{"formula": "α-Al₂O₃(0001) chlorinated to 5.1 terminal Cl and 5.1 bridging OH per nm²", "case": "C atom (in C4H10AlO; bonded to 3 H and C; 1.4 Å above the adsorbate-free surface's top heavy atom) of the adsorbed product of the step O-H* + AlMe2(OiPr) → O-AlMe(OiPr)* + CH4, θ = 0.73 nm⁻²", "xc": "PBEsol ΔSCF on r²SCAN+rVV10 geometries", "remark": "not checked against measurements; the product may have lower forms", "core-level C 1s binding-energy shift (relative to C bonded to 3 H and C in gaseous AlMe2(OiPr)) [eV]": 0.42}
{"formula": "WSi2", "sg": "I4/mmm", "case": "interstitial S, most stable site, S next to 6 Si and 2 W, S taken from S2 gas", "xc": "PBEsol on rescaled r²SCAN geometries", "remark": "not checked against measurements", "solution energy (without zero-point energy) [eV]": 5.75, "solution energy (with zero-point energy from r2SCAN) [eV]": 5.81}
{"formula": "alpha-quartz SiO₂", "sg": "P3₂21", "case": "S–F complex (S_O–Fᵢ), charge 0, spin 1/2, about C1 symmetry, nucleus: O with 2 Si at 1.61 to 1.62 Å, 2.89 Å from the atom with the most spin", "xc": "HSE06", "net p spin on the atom (in its PAW sphere) [electrons]": 0.024}
{"formula": "InGaZnO₄", "sg": "P2/m", "case": "Al–vacancy complex (Al_Zn–V_Zn), ordered cations, spin moment of 1 μB in the +2 charge state and 0 μB in the +1 charge state", "xc": "HISS", "remark": "one charge is never the lowest (negative U); this method missed its lab check", "transition level above valence band (+2/+1) [eV]": 1.57, "transition level below conduction band (+2/+1) [eV]": 2.47}
{"formula": "In-Ga-Zn oxide (amorphous, 1:3:6 metal atomic ratio)", "case": "O atom (of a hydroxyl; neighbours Zn at 1.98 Å (which has 4 O), Zn at 2.05 Å (4 O), Zn at 2.08 Å (4 O); H at 0.997 Å; 1.0 Å from the defect) at interstitial H (charge +1; as a hydroxyl; nearest metals Zn at 2.4 Å, Zn at 2.4 Å, Zn at 2.5 Å, Ga at 2.6 Å and Zn at 2.6 Å), broadening = 1 eV, energy calibrated to expt. ZnO peak", "xc": "r²SCAN with half a core hole", "remark": "such values missed their lab check; a learned potential made the glass", "onset of the O K-edge absorption (where the cross-section reaches 0.25 Mb) [eV]": 533.86, "centroid of the O K-edge absorption (over 528 to 548 eV) [eV]": 540.49, "peak energy of the O K-edge absorption (1st of 4 peaks) [eV]": 536.0, "peak energy of the O K-edge absorption (2nd of 4 peaks) [eV]": 538.6, "peak energy of the O K-edge absorption (3rd of 4 peaks) [eV]": 541.2, "peak energy of the O K-edge absorption (4th of 4 peaks) [eV]": 546.4}
{"formula": "substitutional yttrium on the hafnium site in a monoclinic HfO₂(010) capacitor with two Mo(110) electrodes and 5.6 extra oxygen atoms per square nanometer", "case": "10.5 angstrom from the electrode's outer atomic plane at interface no. 2, inside monoclinic HfO₂, bonding partners 7 O, 9.4×10¹³ per square centimetre", "xc": "HSE06", "remark": "one site in one model; a hybrid's energy for a metal is a doubtful reference; not checked against measurements", "formation energy at the electrode's Fermi level (against hcp Y and hcp Hf) [eV]": -0.31}
{"formula": "Al(C2H5)F2 adsorbed on Al/Ru-terminated RuAl(110)", "xc": "rev-vdW-DF2", "shortest bond from adsorbate Al to surface Ru [Å]": 2.49, "shortest bond from adsorbate Al to surface Al [Å]": 2.70, "shortest bond from adsorbate C to surface Ru [Å]": 2.29, "shortest bond from adsorbate H to surface Ru [Å]": 1.96, "shortest bond from adsorbate F to surface Al [Å]": 2.02, "Al-C bond length within the adsorbate [Å]": 2.31}
{"formula": "H loss from adsorbed SiH₃N(CH₃)₂ to give SiH₂N(CH₃)₂* and H* on the Co/Si termination of CoSi(100) after preadsorption of 8.5 Cl atoms nm⁻²", "case": "1.17 nm² surface supercell", "xc": "harmonic transition-state theory on r²SCAN+rVV10//rev-vdW-DF2", "remark": "the same calculation in rev-vdW-DF2 missed its lab check on clean surfaces' barriers; the surface itself rearranges; the energy of spin polarization is rev-vdW-DF2's; the layer rearranges into a higher form than its reference, and a lower one may exist; the slab's lower magnetic state isn't used; may be too fast, as any rise to the separated fragments isn't counted", "log10 of the forward rate constant in s⁻¹ (200 °C)": 4.9, "log10 of the forward rate constant in s⁻¹ (300 °C)": 6.0, "log10 of the forward rate constant in s⁻¹ (400 °C)": 6.8}
{"formula": "ordered In₀.₇₅Al₀.₂₅As", "sg": "P-43m", "case": "Be substitutional on Al, ordered phase of the alloy", "xc": "DD-RSH-CAM + a hydrogenic model with r²SCAN's band mass", "remark": "spin-orbit coupling matters here, and is left out; this method missed its lab check", "transition level above valence band (0/-1) [eV]": 0.04, "transition level below conduction band (0/-1) [eV]": 1.11}
{"formula": "bare, distorted (100) surface of cubic TaN", "case": "Si atom (bonded to 2 H and N, and to N of the surface) of intact adsorbed trisilylamine, θ = 0.65 nm⁻²", "xc": "PBEsol ΔSCF on r²SCAN+rVV10 geometries", "remark": "not checked against measurements; the thin slab distorts; the surface is metastable, as it has a lower form; the slab is probably too thin, so it may be 0.4 eV off; at best metastable, as a reacted form is lower; a bond of the surface opens", "core-level Si 2p3/2 binding-energy shift (relative to Si bonded to 3 H and N in gaseous SiH3(NSi2H6), after adding the adsorbate-free surface's work function) [eV]": -2.20}
{"formula": "gaseous YCl3(PMe3)", "case": "name: trichloro(trimethylphosphine)yttrium", "xc": "ωB97X-D3(BJ)", "Hirshfeld charge on the Y atom [e]": 0.60, "Hirshfeld charge on each Cl atom [e]": -0.32, "Hirshfeld charge on the trimethylphosphine ligand [e]": 0.37}
{"formula": "amorphous In-Ga-Zn oxide (In:Ga:Zn = 3:2:1)", "case": "O atom (bonded to 1 In and 2 Ga; to 2 In and 2 Ga without the defect; 2.20 Å from the defect) at interstitial H (charge -1; as a hydroxyl; nearest metals Zn at 2.4 Å, Zn at 2.6 Å, Ga at 2.7 Å, In at 2.7 Å and In at 3.0 Å)", "xc": "HSE06 on r²SCAN geometries", "remark": "such values missed their lab check; a learned potential made the glass; metals trap two of the electrons, and in HSE06 such forms are almost never as stable as charge +1; includes a lasting rearrangement of the glass", "quadrupole coupling C_Q of ¹⁷O [MHz]": 4.50}
{"formula": "silicon-rich hydrogenated amorphous silicon nitride (SiN:H) with 13% H (modelled as Si52N56H16)", "case": "reaction Si-H + H2 → Si-H + H2 of one molecule with one Si-H bond, at one 1.5 Å bond picked for a low transition state, with the attacked Si bonded to 1 H, 1 N and 2 Si, and the leaving H to 1 Si", "xc": "r²SCAN on r²SCAN+rVV10 geometries", "remark": "barely checked against measurements; the glass is a bond-switching model; probably about 0.2 eV too low, to judge by coupled cluster on molecules; a higher saddle may lie on the way", "transition-state energy (relative to the free gas and the empty glass) [eV]": 2.45, "activation barrier (from the molecule's lowest state beside the bond) [eV]": 0.96}
{"formula": "a-InZnO (In:Zn = 1:3)", "case": "Zn atom (bonded to 4 O; 2.74 Å from the defect) at interstitial H (charge -1; as H on metal; nearest metals Zn at 1.6 Å, Zn at 2.4 Å, Zn at 2.4 Å, Zn at 2.7 Å and Zn at 3.2 Å)", "xc": "LAK on r²SCAN geometries", "remark": "such values missed their lab check; a learned potential made the glass; usually not the lowest form at this charge; includes a lasting rearrangement of the glass", "quadrupole coupling C_Q of ⁶⁷Zn [MHz]": 22.0}
{"formula": "gaseous RhCp(N2)", "case": "name: (cyclopentadienyl)(dinitrogen)rhodium", "xc": "binary-encounter-Bethe (BEB) theory on G0W0 levels//ωB97X-D3(BJ)", "remark": "not checked against measurements; a ground state's spin is unsure", "total electron-impact ionization cross section at 50 eV [Å²]": 21.9, "total electron-impact ionization cross section at 70 eV [Å²]": 23.0, "total electron-impact ionization cross section at 100 eV [Å²]": 22.4, "total electron-impact ionization cross section at 200 eV [Å²]": 18.0, "total electron-impact ionization cross section at 500 eV [Å²]": 10.7, "total electron-impact ionization cross section at 1000 eV [Å²]": 6.50}
{"formula": "second transition state in the aqueous cleavage of the Ge-F bond of Ge(OH)3-F by HF with H3O⁺", "case": "3 further explicit waters, etchant at 1 mol/L, its parts already together, associative path; at this point: Ge-F breaks and H transfer", "xc": "B3LYP-D4/C-PCM", "Ge-F distance (bond to the leaving group) [Å]": 2.575, "magnitude of the imaginary frequency [cm-1]": 82}